{"compound": "amorphous In-Ga-Zn oxide (In:Ga:Zn = 1:3:2)", "system": "O atom (bonded to 2 Ga and 1 Zn; 3.63 Å from the defect) at an O vacancy holding one H (charge -1; as H on metal; the missing O was bonded to 2 Ga and 1 Zn; nearest metals Ga at 1.5 Å, Ga at 1.6 Å, Zn at 2.0 Å, Ga at 3.5 Å and Zn at 3.5 Å)", "method": "r²SCAN", "remark": "such values missed their lab check; a learned potential made the glass; metals trap two of the electrons, and in HSE06 such forms are almost never as stable as charge +1", "¹⁷O QCC (C_Q) [MHz]": 5.67, "asymmetry parameter η of the electric field gradient tensor": 0.49}
{"compound": "Zr monomer on W(100)", "method": "GGA-PBEsol", "remark": "the same calculation in r2SCAN+rVV10 missed its lab check on metal adatoms", "Ead, free-atom reference (negative for exothermic adsorption) [eV]": -7.672}
{"compound": "single He atom inserted into amorphous TiN", "system": "in one cell, at the most stable site, with nearby atoms N 2.33, N 2.43, Ti 2.43, N 2.47, Ti 2.87, Ti 2.88, Ti 2.89, Ti 3.05 Å away, without zero-point energy", "method": "r²SCAN", "remark": "not checked against measurements; a learned potential made the glass", "incorporation energy at the most stable site per atom, relative to He gas [eV]": 0.62}
{"compound": "single interstitial Mo atom in a-Y2O3", "system": "charge state +4, EF at midgap, averaged over the lowest-energy site of each cell", "method": "HSE06 on r²SCAN geometries", "remark": "not checked against measurements; a learned potential made the glass; the glass settled further in some cells", "solution energy relative to a free Mo atom [eV]": -5.38}
{"compound": "orthorhombic (Pca2_1) Hf0.5Zr0.5O2(001) ferroelectric capacitor with O-terminated RuO2(100) electrodes at zero bias", "system": "10 cation planes thick, ordered alloy, rutile RuO2 strained to fit the film, abrupt single-domain model, polarization counted from cubic fluorite", "method": "PBEsol on r²SCAN+rVV10 geometries", "remark": "not checked against measurements; sensitive to spin", "out-of-plane E-field in the film (negative if depolarizing) [MV/cm]": -6.5}
{"compound": "surface reaction SiFN(CH3)2* → N(CH3)2* + SiF* on tetragonal MoSi2(110) (Mo/Si termination)", "method": "RPBE//rev-vdW-DF2", "reaction barrier measured from the adsorbed reactant [eV]": 0.91}
{"compound": "RuCl2(CO)3* dissociating into RuCl(CO)3* and Cl* on Ru/Si-terminated RuSi (CsCl type) (110) precovered with 6.2 CH3 per square nanometre", "system": "supercell area of 0.97 nm²", "method": "RPBE//rev-vdW-DF2", "remark": "the barrier may be too high, as the path starts above the reactants' lowest state; the saddle has no imaginary mode on a rigid slab; the surface itself rearranges; the layer rearranges into a higher form than its reference, and a lower one may exist", "transition-state energy relative to the gas-phase reactant [eV]": 2.47, "change in apparent activation energy relative to the clean surface, both measured from the gas phase [eV]": 3.45}
{"compound": "α-cristobalite SiO2(101) with a single-silanol density of 4.9 nm⁻²", "system": "band of the wag of CH2 bonded to C and N (2 modes per cell) at the reacting site after the step O-H* + SiMe3(NC4H8) → O-SiMe2(NC4H8)* + CH4, 1.6 nm² surface cell", "method": "r²SCAN+rVV10", "remark": "the product may have lower forms", "relative contribution of the named vibration to the band [%]": 67}
{"compound": "initially adsorbate-free anatase TiO2(001) with 3.1 × 10¹⁴ O atoms/cm² replaced, 2 F for each O", "system": "reaction O(surface) + 2 HF(g) → 2 F(surface) + H2O(g), 1.28 nm² supercell", "method": "RPBE//r²SCAN+rVV10", "remark": "not checked against measurements; the starting surface has a lower form", "mean differential reaction energy over the range from zero to this coverage [eV]": -2.02, "mean reaction energy between 1.6 nm⁻² and this coverage [eV]": -1.33}
{"compound": "sapphire (alumina)", "system": "nearest-neighbor C(Al)–La(Al) pair, defect charge -1, C1 point symmetry", "method": "r²SCAN", "⟨d(C–O)⟩ over 2 O neighbors of the defect C [Å]": 1.355, "net spin magnetic moment [μ_B]": 0}
{"compound": "a-InZnO (In:Zn = 2:1)", "system": "O vacancy holding one H (charge 0; as H on metal; the missing O was bonded to 2 In and 2 Zn; nearest metals Zn at 1.8 Å, Zn at 2.1 Å, In at 2.5 Å, In at 2.8 Å and In at 3.1 Å)", "method": "HSE", "remark": "not checked against measurements; a learned potential made the glass; it may ionize in a larger cell", "Eq − ½(E_(q−1) + E_(q+1)) (> 0: charge state q never stable) [eV]": 1.82}
{"compound": "gas-phase formation of SiCl(OCH3)3 and CH3OH from Si(OCH3)4 and HCl by protonolysis", "method": "ωB97M-V on a saddle from the learned potential OrbMol-v2", "remark": "not checked against measurements; DFT didn't confirm this saddle", "singlet transition-state energy without ZPE relative to the free reactants [kJ/mol]": 52.3}
{"compound": "2H-molybdenum disulfide", "system": "Re(Mo) defect, total magnetic moment 0 μB for q = +1 and 1 μB for q = 0", "method": "HSE", "remark": "such energies were too low in their lab check", "vertical emission energy for radiative capture of an electron by the defect in charge state +1 [eV]": 0.23, "vertical absorption energy for exciting an electron from the defect at charge 0 to the conduction band [eV]": 0.64, "Eem for hole capture at q = 0 (vertical, if radiative) [eV]": 0.70, "E_abs for hole photoemission to the valence band from q = +1 (vertical) [eV]": 1.11}
{"compound": "amorphous InGaZnO4 (cooled at 270 K/ps)", "system": "O atom (bonded to 1 In, 1 Ga and 1 Zn; 2.74 Å from the defect) at two interstitial H from a split H2 (charge 0; as one H on metal and a hydroxyl; the metals nearest to either H are Zn at 1.7 Å, In at 2.1 Å, Zn at 2.5 Å, Zn at 2.5 Å and In at 2.7 Å)", "method": "HSE06 on r²SCAN geometries", "remark": "such values missed their lab check; a learned potential made the glass", "¹⁷O QCC (C_Q) [MHz]": 6.06}
{"compound": "the reaction CH2CCHNH* → CH2CCHN* + H* on Al/Cu-terminated θ-CuAl2(101)", "method": "harmonic transition-state theory on r²SCAN+rVV10//rev-vdW-DF2", "remark": "the same calculation in rev-vdW-DF2 missed its lab check on barriers; the surface itself rearranges", "log10 of the backward rate constant in site⁻¹ s⁻¹ at 300 °C and unit coverages": -1.2}
{"compound": "amorphous Ta2O5 with 4.7 OH per nm²", "system": "Al atom (in C3H7AlO; bonded to O, and to 3 O of the surface) of the adsorbed product of the step O-H* + O-AlMe(OiPr)* → (O)2Al(OiPr)* + CH4 (earlier: AlMe2(OiPr) monomer binds at O-H and loses Me as CH4), coverage 0.79 per nm²", "method": "r²SCAN ΔSCF on r²SCAN+rVV10 geometries", "remark": "not checked against measurements; one small patch, and a learned potential made the glass; the surface is metastable, as it has a lower form; the product may have lower forms", "Al 2p3/2 core-electron binding energy shift (ΔCEBE) from Al attached to O and 2 C in gaseous (CH3)2AlOCH(CH3)2 [eV]": -0.05, "initial-state part of the Al 2p3/2 shift (relative to Al bonded to O and 2 C in gaseous AlMe2(OiPr)) [eV]": 0.90, "final-state effect on the Al 2p3/2 binding-energy shift with respect to Al bonded to O and 2 C in gaseous dimethylaluminum isopropoxide [eV]": -0.95}
{"compound": "a-InGaZnO (In:Ga:Zn = 2:1:3)", "system": "O atom (bonded to 2 In and 2 Zn at 1.88 to 2.22 Å), quenched, defect-free, sample ID 3", "method": "LAK on r²SCAN geometries", "remark": "such values missed their lab check; a learned potential made the glass", "¹⁷O QCC (C_Q) [MHz]": 3.05}
{"compound": "CF3C(O)CCO/Rh(100)", "method": "rev-vdW-DF2", "remark": "this method missed its lab check", "formation energy referenced to gas-phase H2O, CH4, HF and H2 [eV]": 6.31}
{"compound": "ferroelectric orthorhombic hafnium oxide", "system": "nearest-neighbor C(O)–F(O) pair, charge 0, spin 1/2, on the O site with 3 Hf at a mean 2.10 Å and the O site with 4 Hf at a mean 2.18 Å, about C1 symmetry, nucleus: Hf with 6 O at 2.07 to 2.30 Å and 1 C at 2.23 Å, 2.23 Å from the atom with the most spin", "method": "HSE", "remark": "this charge is never the stable one; the electron may be partly the host's own", "site spin magnetisation (Voronoi-cell integration) [electrons]": 0.047, "s-projected spin magnetization within the atom's PAW sphere [electrons]": 0.002, "spin-up minus spin-down p occupation in the atom's PAW sphere [electrons]": 0.007, "d-orbital spin population in the atom's PAW sphere [electrons]": 0.033}
{"compound": "Ge", "space_group": "Fd-3m", "system": "ordered alloy with Mg on 1 of 16 Ge sites, neutral Ge15Mg cell of symmetry F-43m, in tension along [111], other stresses relaxed", "method": "GGA-PBEsol", "tensile Cauchy stress σ at a strain of 1% [GPa]": 0.74, "tensile Cauchy stress σ at a strain of 2.5% [GPa]": 1.90, "tensile Cauchy stress σ at a strain of 5% [GPa]": 3.76, "tensile Cauchy stress σ at a strain of 7.5% [GPa]": 5.68, "tensile Cauchy stress σ at a strain of 10% [GPa]": 7.64, "tensile Cauchy stress σ at a strain of 12.5% [GPa]": 9.09}
{"compound": "beta-gallium oxide", "system": "Be(Ga) defect, charge 0, spin 1/2, on the Ga site with 4 O at a mean 1.84 Å, about Cs symmetry, nucleus: Ga with 6 O at 1.92 to 2.09 Å, 2.09 Å from the atom with the most spin, mean of 2 alike", "method": "HSE", "⁶⁹Ga quadrupolar coupling constant CQ [MHz]": 20.3, "ηQ": 0.18, "site spin magnetisation (Voronoi-cell integration) [electrons]": -0.007, "s-projected spin magnetization within the atom's PAW sphere [electrons]": -0.003, "spin-up minus spin-down p occupation in the atom's PAW sphere [electrons]": -0.006}
{"compound": "rutile GeO2", "space_group": "P42/mnm", "system": "vanadium (V, which isn't a vacancy) on Ge's site, net spin 0 μB at charge +1 and 1 μB at charge 0", "method": "HSE", "remark": "such values missed their lab check", "lattice relaxation energy in charge state +1, starting from the relaxed structure of charge state 0 [eV]": 0.84, "Huang–Rhys factor on the q = +1 potential energy surface, starting from the q = 0 structure": 17, "effective phonon energy ħΩ in charge state +1, along the +1/0 configuration coordinate [meV]": 38, "lattice relaxation energy in charge state 0, starting from the relaxed structure of charge state +1 [eV]": 1.05, "Huang–Rhys factor on the q = 0 potential energy surface, starting from the q = +1 structure": 21, "effective phonon energy ħΩ in charge state 0, along the +1/0 configuration coordinate [meV]": 42}
{"compound": "rock-salt magnesium oxide", "system": "nearest-neighbor B(Mg)–N(O) pair, charge -1, spin 1/2, about Cs symmetry, nucleus: O with 5 Mg at 1.97 to 2.08 Å, 2.4 Å from the atom with the most spin, mean of 2 alike", "method": "r²SCAN on HSE06 geometries", "remark": "this charge is never the stable one; in a test radical the isotropic part was over 25% off the all-electron value", "¹⁷O Fermi contact term [MHz]": -56.4, "uniaxial hyperfine constant b of the oxygen-17 nucleus (A∥ = a + 2b) [MHz]": -5.81}
{"compound": "Zr2Si", "space_group": "I4/mcm", "system": "interstitial N next to a vacancy of Zr", "method": "GGA-PBEsol", "remark": "not checked against measurements", "formation energy relative to the most stable N site in the extreme Zr-rich limit, where a native defect has zero formation energy [eV]": 4.94, "formation energy relative to the most stable N site in the extreme Si-rich limit, where a native defect has zero formation energy [eV]": 2.82, "relative formation energy of N (most stable site = 0) at chemical potentials midway between the two limits [eV]": 3.74}